{"formula": "TaN(001)/amorphous HfO2/TaN(001) with an excess of 4.8 O atoms nm⁻²", "case": "Ta atom (bonded to 1 H at 1.78 Å, 2 O at 2.03 to 2.10 Å and 5 N at 2.25 to 2.44 Å; bonded to the added H; 0.5 Å outside the electrode's outer plane) at interstitial H (1.8 Å into the amorphous HfO2 from the electrode's outer plane) in a stack", "xc": "LAK ΔSCF on r2SCAN geometries", "remark": "atoms' shifts narrowly missed their lab check; one small model of the interface; the stack has a lower, rebuilt form", "Ta 4f binding energy relative to gas-phase TaF5 (solid referenced to the Fermi level, gas to the vacuum level) [eV]": -10.70, "ΔBE of Ta 4f (reference: mean line inside the electrode, defect absent) [eV]": 1.08}